Computed values

Formula & Symmetry & Theory & Remark & Formation energy referenced to the I4/m phases of CoNi4 and FeNi4 [meV/atom] \\
\hline
FeCoNi8 & P4/m, tetragonal & AM05 & doubtful: it includes the strain energy of another functional's geometry & -1.752 \\